Simulation summary

* Ru diffusion along the Σ11 (113)[1-10] symmetric tilt grain boundary in fcc Ir: RPBE (remark: the same calculation in r2SCAN missed its lab check) diffusion activation energy along [1-10], including any defect formation 2.56 eV, diffusion activation energy along [33-2], including any defect formation 3.71 eV
* Co diffusion along the coincidence interface of Cu(111) with N-terminated wurtzite AlN(000-1), matched at 13:9 surface cells, rotated by 13.9°, AlN strained by -2.2% and -2.2%: GGA-PBEsol (remark: the same calculation in r2SCAN missed its lab check; an idealized interface; may depend on the cell's width; the cell's two interfaces act on each other across the thin layer) diffusion activation energy along [-101], including any defect formation 0.83 eV, diffusion activation energy along [1-21], including any defect formation 0.83 eV, activation energy in the easiest direction minus the bulk value -1.53 eV, Q_gb − Q_v + E_seg (minimum over directions, E_seg < 0 for segregation) -1.56 eV
* migration of W atoms along the symmetric Σ7 [-111] tilt grain boundary on the (321) plane in fcc Rh: r2SCAN meta-GGA (remark: this method missed its lab check) diffusion activation energy along [-111], including any defect formation 2.11 eV, diffusion activation energy along [1-45], including any defect formation 2.11 eV, activation energy in the easiest direction minus the bulk value -2.06 eV, Q_gb − Q_v + E_seg (minimum over directions, E_seg < 0 for segregation) -2.09 eV
* Nb self-diffusion along the Σ3 (112)[1-10] symmetric tilt grain boundary in bcc Nb: RPBE (remark: the same calculation in r2SCAN missed its lab check) diffusion activation energy along [1-10], including any defect formation 2.93 eV, diffusion activation energy along [11-1], including any defect formation 2.70 eV
* O diffusion along the coincidence interface of Cu(111) with β-Si3N4(0001), matched at 9:1 surface cells, rotated by 0°, Si3N4 strained by -0.3% and -0.3%: r2SCAN meta-GGA (remark: this method missed its lab check; an idealized interface) diffusion activation energy along [-101], including any defect formation 2.97 eV, diffusion activation energy along [1-21], including any defect formation 2.97 eV, activation energy in the easiest direction minus the bulk value 2.37 eV, Q_gb − Q_v + E_seg (minimum over directions, E_seg < 0 for segregation) -0.57 eV
* H diffusion along the coincidence interface of Mo(110) with Si-terminated 3C-SiC(111), matched at 6:5 surface cells, rotated by 19.5°, SiC strained by 2.3% and 0.2%: GGA-PBEsol (remark: the same calculation in r2SCAN missed its lab check; an idealized interface) diffusion activation energy along [-111], including any defect formation 0.51 eV, diffusion activation energy along [1-12], including any defect formation 0.51 eV, activation energy in the easiest direction minus the bulk value 0.35 eV, Q_gb − Q_v + E_seg (minimum over directions, E_seg < 0 for segregation) -0.44 eV
* boundary diffusion of Mg in hcp Ru along the (11-21)[1-100] symmetric tilt boundary: GGA-PBEsol (remark: the same calculation in r2SCAN missed its lab check) diffusion activation energy along [1-100], including any defect formation 3.43 eV, diffusion activation energy along [11-2-6], including any defect formation 3.43 eV, activation energy in the easiest direction minus the bulk value -1.73 eV, Q_gb − Q_v + E_seg (minimum over directions, E_seg < 0 for segregation) -2.36 eV
* S diffusion along the coincidence interface of Cu(111) with O-terminated α-quartz SiO2(0001), matched at 4:1 surface cells, rotated by 0°, SiO2 strained by 2.8% and 2.8%: r2SCAN meta-GGA (remark: this method missed its lab check; an idealized interface) diffusion activation energy along [-101], including any defect formation 1.13 eV, diffusion activation energy along [1-21], including any defect formation 1.13 eV
* Cl diffusion along the coincidence interface of W(001) with TiN(001), matched at 8:9 surface cells, rotated by 45°, TiN strained by -0.2% and -0.2%: RPBE (remark: the same calculation in r2SCAN missed its lab check; an idealized interface; may depend on the cell's width) diffusion activation energy along [-100], including any defect formation 2.61 eV, activation energy in the easiest direction minus the bulk value -1.26 eV, Q_gb − Q_v + E_seg (minimum over directions, E_seg < 0 for segregation) -5.00 eV
* Al diffusion along the coincidence interface of Rh(111) with Al-terminated α-Al2O3(0001), matched at 3:1 surface cells, rotated by 30°, Al2O3 strained by -2.2% and -2.2%: RPBE (remark: the same calculation in r2SCAN missed its lab check; an idealized interface; the cell's two interfaces act on each other across the thin layer) diffusion activation energy along [-101], including any defect formation 1.66 eV, diffusion activation energy along [1-21], including any defect formation 1.66 eV, activation energy in the easiest direction minus the bulk value -1.55 eV, Q_gb − Q_v + E_seg (minimum over directions, E_seg < 0 for segregation) -1.90 eV
* oxygen diffusion in the Mo lattice: RPBE+D4 (remark: the same calculation in r2SCAN missed its lab check; the path in the bulk is nearly flat, and its top is unsure) activation energy for diffusion (including any defect formation energy) 0.06 eV
* F diffusion along the coincidence interface of Rh(111) with β-Si3N4(0001), matched at 25:3 surface cells, rotated by 30°, Si3N4 strained by 2% and 2%: GGA-PBEsol (remark: the same calculation in r2SCAN missed its lab check; an idealized interface; metastable, as the host can rebuild around the defect) diffusion activation energy along [-101], including any defect formation 1.76 eV, diffusion activation energy along [1-21], including any defect formation 1.76 eV, activation energy in the easiest direction minus the bulk value -0.70 eV, Q_gb − Q_v + E_seg (minimum over directions, E_seg < 0 for segregation) -3.87 eV
* grain boundary diffusion of Si along the Σ3(111)[1-10] symmetric tilt boundary of fcc Al: RPBE (remark: the same calculation in r2SCAN missed its lab check) diffusion activation energy along [1-10], including any defect formation 1.04 eV, diffusion activation energy along [11-2], including any defect formation 1.04 eV, activation energy in the easiest direction minus the bulk value -0.07 eV, Q_gb − Q_v + E_seg (minimum over directions, E_seg < 0 for segregation) -0.09 eV
* C diffusion along the coincidence interface of Ru(0001) with Si-terminated 3C-SiC(111), matched at 4:3 surface cells, rotated by 30°, SiC strained by 1.4% and 1.4%: r2SCAN meta-GGA (remark: this method missed its lab check; an idealized interface) diffusion activation energy along [2-1-10], including any defect formation 1.28 eV, diffusion activation energy along [01-10], including any defect formation 1.28 eV, activation energy in the easiest direction minus the bulk value -0.18 eV, Q_gb − Q_v + E_seg (minimum over directions, E_seg < 0 for segregation) -0.82 eV
* W self-diffusion along the Σ11 (332)[1-10] symmetric tilt grain boundary in bcc W: RPBE (remark: the same calculation in r2SCAN missed its lab check) diffusion activation energy along [1-10], including any defect formation 3.23 eV, diffusion activation energy along [11-3], including any defect formation 3.11 eV, activation energy in the easiest direction minus the bulk value -1.76 eV
* Cl diffusion along the Σ11 (113)[1-10] symmetric tilt grain boundary in fcc Au: RPBE (remark: the same calculation in r2SCAN missed its lab check) diffusion activation energy along [1-10], including any defect formation 0.72 eV, diffusion activation energy along [33-2], including any defect formation 0.91 eV, activation energy in the easiest direction minus the bulk value 0.04 eV, Q_gb − Q_v + E_seg (minimum over directions, E_seg < 0 for segregation) -0.29 eV